Computed values

* gaseous BeMe, name: methylberyllium: ωB97M-V//ωB97X-D3(BJ) Be 2s contribution to the hole orbital after ionisation without geometry relaxation 67 %, C 2p contribution to the hole orbital after ionisation without geometry relaxation 10 %, C 2s contribution to the hole orbital after ionisation without geometry relaxation 5 %, vacated-MO fraction outside the free atoms' occupied AO shells (vertical ionization) 18 %, RMS radius of the vertically ionized orbital 1.6 angstrom
* gaseous Be(OH), name: hydroxoberyllium: ωB97M-V//ωB97X-D3(BJ) Be 2s contribution to the hole orbital after ionisation without geometry relaxation 82 %, vacated-MO fraction outside the free atoms' occupied AO shells (vertical ionization) 13 %, RMS radius of the vertically ionized orbital 1.5 angstrom